{"compound": "Y4PdCu2Zn (11-20)", "space_group": "R-3m", "system": "12.2 Å thick film", "method": "PBEsol", "work function Φ [eV]": 3.34}
{"compound": "OsTlO3", "space_group": "R-3", "system": "(10-11) surface, 9.0 Å film", "method": "SCAN+rVV10", "remark": "doubtful: it includes the strain energy of another functional's geometry", "surface energy per unit area [J m⁻²]": 0.54}
{"compound": "V3C", "space_group": "Cmcm", "system": "point defect Si_{C}, on 1 of 6 sublattice sites", "method": "r2SCAN+rVV10", "average DOS within approximately ±0.4 eV of the Fermi level [states/eV per atom]": 0.565}
{"compound": "Ca2Au2Al (100)", "space_group": "C2/c", "system": "9.8 Å thick film", "method": "PBEsol", "remark": "doubtful", "work function Φ [eV]": 2.91}
{"compound": "CoAl5", "space_group": "P-3m1", "method": "v2-sregTM", "magnetic moment [μ_B/atom]": 0.12}
{"compound": "Ta3Mo5", "space_group": "I4mm", "system": "neutral point defect Vac_{Mo} (site 4 of 4), Mo-rich environment, 32 atoms per supercell", "method": "PBEsol", "E_f [eV]": 4.16}
{"compound": "TaWN (100)", "space_group": "P4/nmm", "system": "4.6 Å thick film", "method": "r2SCAN+SOC", "average DOS within approximately ±0.2 eV of the Fermi level [states/eV per atom]": 0.657}
{"compound": "Pd5InGe", "space_group": "P4/mmm", "system": "neutral point defect Pd_{In}, 28-site supercell, all Δμ = 0 relative to the elemental phases", "method": "r2SCAN+rVV10", "E_f [eV]": 2.10}
{"compound": "TiMoCu", "space_group": "P4/nmm", "system": "(100) surface, 6.2 Å film", "method": "r2SCAN", "surface energy per unit area [J m⁻²]": 2.80}
{"compound": "RbLiTeCl6", "space_group": "P312", "system": "(11-20) surface, 9.9 Å film", "method": "mBEEF", "ionization potential (IP) [eV]": 6.93}
{"compound": "MgZrNi", "space_group": "P-62m", "method": "PBEsol", "volume [Å3/atom]": 16.9}
{"compound": "W3Pd13", "space_group": "Amm2", "system": "point defect Nb_{W} (next to 11 Pd and 1 W), on 1 of 6 sublattice sites", "method": "HSE06", "remark": "doubtful: it includes the strain energy of another functional's geometry", "substitutional energy [eV]": -1.69}
{"compound": "Nb3WV2C6", "space_group": "Pm", "system": "neutral Nb vacancy (site 2 of 3), 24-atom cell", "method": "r2SCAN", "average outward displacement of the defect's nearest neighbors [Å]": 0.000, "max. displacement of host atoms [Å]": 0.218}
{"compound": "NaMoTl2F6", "space_group": "Fm-3m", "system": "Zn substituting for Tl, 1 in 8", "method": "optB88-vdW", "total magnetic moment per cell [μB]": 11, "largest single-site spin moment (m_max) [μB]": 2.164}
{"compound": "Ta5B2Si", "space_group": "Fmmm", "system": "point defect Ge_{Si}, on 1 of 4 sublattice sites", "method": "HSE06", "substitutional energy [eV]": 0.61}
{"compound": "KYTe2", "space_group": "R-3m", "method": "r2SCAN+SOC", "volume [Å3/atom]": 35.7}
{"compound": "NiAs-type aluminium phosphide", "space_group": "P63/mmc", "system": "neutral point defect Al_{P}, P-rich environment, 72 atoms per supercell", "method": "r2SCAN", "remark": "doubtful", "E_f [eV]": 3.37}
{"compound": "4H(b)-tantalum(IV) selenide", "system": "point defect Au_{Ta} (site 1 of 2), 25% Au doping", "method": "HSE12s", "average DOS within approximately ±0.4 eV of the Fermi level [states/eV per atom]": 0.548}
{"compound": "MgZr3Co2 (110)", "space_group": "P4/mmm", "system": "8.6 Å thick film", "method": "LDA", "magnetic moment [μ_B/atom]": 0.00}
{"compound": "ScI3", "system": "Y substituting for Sc in a sheet, 1 in 8", "method": "HSE06", "substitutional energy [eV]": -0.71}
{"compound": "CaYCu2Ge2", "space_group": "P-3m1", "method": "HSE06", "computed bandgap [eV]": 0.00}
{"compound": "MnSnSb2O8", "space_group": "Cmmm", "method": "WC", "remark": "not the ground state", "average DOS within approximately ±0.4 eV of the Fermi level [states/eV per atom]": 0.165, "spin polarization ratio near the Fermi energy [%]": 79.94, "largest single-site spin moment (m_max) [μB]": 4.285}
{"compound": "NbPt2Pd6", "space_group": "C2/m", "system": "(100) surface, 11.1 Å film", "method": "PBEsol", "average DOS within approximately ±0.2 eV of the Fermi level [states/eV per atom]": 0.921}
{"compound": "Ag2HgSeI2", "space_group": "Cmc21", "method": "mBJ", "electron band mass [m₀]": 0.36}
{"compound": "Zr5Cu2Al", "space_group": "C2/m", "method": "r2SCAN+SOC", "average DOS within approximately ±0.4 eV of the Fermi level [states/eV per atom]": 0.819}
{"compound": "CaCu4Sb2", "space_group": "P42/mnm", "method": "HSE06", "remark": "doubtful: it includes the strain energy of another functional's geometry", "E_form [eV atom⁻¹]": -0.33}
{"compound": "TiNb4 (100)", "space_group": "C2/m", "system": "13.4 Å thick film", "method": "LDA", "average DOS within approximately ±0.2 eV of the Fermi level [states/eV per atom]": 1.413}
{"compound": "Au6Cu3Ga2", "space_group": "P-1", "system": "neutral Au-on-Ga antisite, 33-atom cell, from the pure elements", "method": "r2SCAN", "E_f [eV]": 0.34}
{"compound": "PdPtGe (100)", "space_group": "P4/nmm", "system": "7.7 Å thick film", "method": "MS-B86bl", "remark": "doubtful: it includes the strain energy of another functional's geometry", "surface energy per unit area [J m⁻²]": 1.35}
{"compound": "CePtIn", "space_group": "P-62m", "system": "(10-10) surface, 13.0 Å film", "method": "HSE06", "average DOS within approximately ±0.2 eV of the Fermi level [states/eV per atom]": 0.818}
{"compound": "SiSn (11-20)", "space_group": "P63mc", "system": "8.4 Å layer with hydrogen surface passivation", "method": "r2SCAN", "CBM depth below vacuum [eV]": 3.15}
{"compound": "Pb3S2Se", "space_group": "P21/m", "method": "HSE12s", "computed direct gap E_g,dir [eV]": 0.786}